Calculated properties

orthorhombic TiNbGa2 (Pmmm) by rev-vdW-DF2 => near-Fermi-level density of states (DOS, window half-width ≈ 0.2 eV) 0.514 states/eV per atom, average Fermi velocity 4.632 10⁵ m/s
YMnAl, (100) slab, thickness: approx. 10 Å, indexing: ordered cell, substitution: Pb for outermost Al by DFT-PBEsol => net magnetic moment μ 0.80 Bohr magnetons per atom